Computed values

mTASK gives orthorhombic BaO₆Cl₂ [Fdd2, #43] a theoretical widest band gap in the vicinity of the Fermi level of 7.350 eV and a theoretical HOMO-LUMO energy gap ΔE_HL of 7.350 eV.
WC gives trigonal Pb₃Hf₂SnO₉ (lead hafnium tin oxide) [P3m1, #156] a theoretical widest band gap in the vicinity of the Fermi level of 2.974 eV and a theoretical HOMO-LUMO energy gap ΔE_HL of 2.974 eV.
HSE06 predicts that S substituting for Br (site 1 of 2) in Na2PbMnBr6 [R3] (1 in 18) has a theoretical widest band gap in the vicinity of the Fermi level of 2.554 eV, a theoretical HOMO-LUMO energy gap ΔE_HL of 0.818 eV, a net spin magnetization integrated over the cell of 14 μB and a largest on-site spin moment of 4.669 μB.
HSE06 gives In3Ga2P2Sb3 [C2] a theoretical widest band gap in the vicinity of the Fermi level of 0.821 eV and a theoretical HOMO-LUMO energy gap ΔE_HL of 0.821 eV.
HISS predicts that a nanosheet of SnTiS₃Se has a theoretical widest band gap in the vicinity of the Fermi level of 0.709 eV and a theoretical HOMO-LUMO energy gap ΔE_HL of 0.709 eV.
r2SCAN gives tin substituting for sulfur in tetragonal GeS₂ [P4₂/nmc, #137] (1/16 substitution) a theoretical widest band gap in the vicinity of the Fermi level of 0.753 eV and a theoretical HOMO-LUMO energy gap ΔE_HL of 0.753 eV. In experiments on undoped GeS2 (amorphous), the optical gap is 3.07 eV (298 K, Tauc gap).
r²SCAN+D3(BJ)-ATM gives beryllium substituting for zinc in wurtzite ZnS (1/18 substitution) a theoretical widest band gap in the vicinity of the Fermi level of 2.960 eV and a theoretical HOMO-LUMO energy gap ΔE_HL of 2.960 eV. In the lab, undoped ZnS (2H, P63mc) shows a band gap of 3.91 eV (2 K, gap at Gamma).
B1WC predicts that neutral aluminum on the gallium site in trigonal ordered Ga₀.₁₂₅Al₀.₈₇₅P [P3m1, #156] (64-atom simulation cell) has a theoretical widest band gap in the vicinity of the Fermi level of 2.578 eV and a theoretical HOMO-LUMO energy gap ΔE_HL of 2.578 eV.
r2SCAN predicts that Se substituting for P in InAl4PAs4 [Cm] (1 in 5) has a theoretical widest band gap in the vicinity of the Fermi level of 1.700 eV and a theoretical HOMO-LUMO energy gap ΔE_HL of 0.000 eV.
DD-r²SCANH gives a neutral actinium vacancy defect in trigonal AcLiSbH [P3m1, #156] (32-atom simulation cell) a theoretical widest band gap in the vicinity of the Fermi level of 1.638 eV and a theoretical HOMO-LUMO energy gap ΔE_HL of 0.000 eV.
HSE06 gives Ga substituting for Ge in BeHgGeSe4 [I-4] (1 in 5) a theoretical widest band gap in the vicinity of the Fermi level of 1.694 eV and a theoretical HOMO-LUMO energy gap ΔE_HL of 0.000 eV.
HSE06 predicts that Cd2HgS2Te [Imm2] has a theoretical widest band gap in the vicinity of the Fermi level of 0.894 eV and a theoretical HOMO-LUMO energy gap ΔE_HL of 0.894 eV.
HSE06 gives ilmenite TiNiO₃ (remark: not the ground state) a theoretical widest band gap in the vicinity of the Fermi level of 3.931 eV, a theoretical HOMO-LUMO energy gap ΔE_HL of 3.931 eV and a largest on-site spin moment of 1.733 μB. Measurements on it find an ordered moment of 2.25 μB (ilmenite, for Ni).
B3PW91 gives a neutral Ca interstitial in BaCa3Se4 [P63/mmc] (48-atom cell) (remark: doubtful: the moment doesn't fit the electron count, so bands are partly filled on this k-mesh) a theoretical widest band gap in the vicinity of the Fermi level of 1.497 eV, a theoretical HOMO-LUMO energy gap ΔE_HL of 0.000 eV, a net spin magnetization integrated over the cell of 1.5 μB and a largest on-site spin moment of 0.079 μB.
LDA gives trigonal IrBaSbO₆ [P312, #149] a theoretical widest band gap in the vicinity of the Fermi level of 1.901 eV and a theoretical HOMO-LUMO energy gap ΔE_HL of 0.000 eV.
r²SCAN+rVV10 gives silicon substituting for arsenic in hexagonal KZnAs (potassium zinc arsenide) [P6̄m2, #187] (1/12 substitution) a theoretical widest band gap in the vicinity of the Fermi level of 0.750 eV and a theoretical HOMO-LUMO energy gap ΔE_HL of 0.000 eV.